Simulation summary

compound & symmetry & system & method & E$_{vac}$ − E$_{F}$ [eV] & measured \\
\hline
orthorhombic TiNbSi$_{2}$ & Immm & (0 1 0) surface, 8.9 Å film & vdW-DF2 & 3.74 & - \\
orthorhombic TiCuAl$_{2}$ & Pmn2$_{1}$ & (1 0 0) surface, 4.1 Å film & PBE & 4.31 & - \\
orthorhombic TaMoS$_{4}$ & Pmmn & free-standing 2D crystal, 1 layer & r2SCAN+rVV10 & 6.11 & - \\
alpha-Zr & P6$_{3}$/mmc & (0001) surface, 7.7 Å film & LDA & 4.65 & Zr (P63/mmc): work function 4.1 eV (thermionic emission) \\